[PBEsol] monoclinic SrBaC2O6 (P21/m, #11): G_H = 22.34 GPa, Young's modulus (Voigt–Reuss–Hill average) = 59.44 GPa, maximum phonon frequency at Γ (simulation cell) = 1503 1/cm, ν_H = 0.330, polycrystalline longitudinal elastic wave velocity v_l = 4.695 km s⁻¹, S-wave velocity of the polycrystalline material = 2.363 km s⁻¹
[SevenNet-l3i5 (machine-learned potential)] hexagonal Cd3Pt2Sr (P6/mmm, #191): G_H = 26.32 GPa, Young's modulus (Voigt–Reuss–Hill average) = 71.24 GPa, elastic tensor component C11 = 97.72 GPa, elastic tensor component C12 = 57.92 GPa, elastic tensor component C13 = 72.01 GPa, elastic tensor component C33 = 162.7 GPa
[rVV10] monoclinic TiZrBr8 (P2, #3): G_H = 7.78 GPa, Young's modulus (Voigt–Reuss–Hill average) = 20.06 GPa, ν_H = 0.289
[SevenNet-l3i5 (machine-learned potential)] tetragonal Ni2RhLu3 (P4/mmm, #123): G_H = 26.14 GPa, Young's modulus (Voigt–Reuss–Hill average) = 72.19 GPa, elastic tensor component C11 = 148.6 GPa, elastic tensor component C12 = 78.80 GPa, elastic tensor component C13 = 76.11 GPa, elastic tensor component C33 = 148.4 GPa
[PBEsol] Zn2CdTeO6 (R3): G_H = 43.36 GPa, Young's modulus (Voigt–Reuss–Hill average) = 118.7 GPa, elastic tensor component C11 = 246.9 GPa, elastic tensor component C12 = 145.5 GPa, elastic tensor component C13 = 97.49 GPa
[MACE-MPA-0 (machine-learned potential)] tetragonal AuNi2La3 (P4/mmm, #123): G_H = 8.63 GPa, Young's modulus (Voigt–Reuss–Hill average) = 24.61 GPa, elastic tensor component C11 = 85.55 GPa, elastic tensor component C12 = 40.14 GPa, elastic tensor component C13 = 42.24 GPa, elastic tensor component C33 = 80.44 GPa
[BEEF-vdW] orthorhombic Cd4SSe2Te (Amm2, #38): G_H = 13.59 GPa, Young's modulus (Voigt–Reuss–Hill average) = 36.62 GPa, ν_H = 0.348, polycrystalline longitudinal elastic wave velocity v_l = 3.372 km s⁻¹, S-wave velocity of the polycrystalline material = 1.630 km s⁻¹, Debye temperature Θ_D from the average sound velocity = 173.3 K
[MACE-MPA-0 (machine-learned potential)] trigonal Ga4B2As3Sb3 (P3m1, #156): G_H = 23.22 GPa, Young's modulus (Voigt–Reuss–Hill average) = 61.71 GPa, elastic tensor component C11 = 80.30 GPa, elastic tensor component C12 = 40.62 GPa, elastic tensor component C13 = 45.32 GPa, elastic tensor component C33 = 133.3 GPa